According to r2SCAN, LaRh6Ge3As (P-6m2) has a Drude plasma frequency of 3.25 eV, an rms Fermi velocity ⟨v_F²⟩^(1/2) of 4.61 ×10⁵ m/s, a resistivity–mean free path product (ρλ) of 22.3 ×10⁻¹⁶ Ω m², a lowest free-carrier plasma energy of 3.04 eV, a largest principal plasma frequency of 3.62 eV and a ρ × λ (best axis) of 18.6 ×10⁻¹⁶ Ω m².